1. InP/GaAsSb (Sb fraction 0.5625) heterojunction on a (001) InP substrate: HSE06 + SOC electron barrier from the first layer into the second 0.180 eV, hole barrier from the first layer into the second -0.872 eV, calculated first layer's gap 1.38 eV, calculated second layer's gap 0.693 eV